Calculated properties

compound; space group; theory; density-of-states mass md* for holes [m_0]; hole effective density of states (Nv) at 300 K [per cm³]; E(VB) − E(VB−1) in the spin channel of the valence-band maximum [eV]
Cu2NiBr8; P-1; r2SCAN+U+rVV10; 5.9; 3.6e+20; 0.01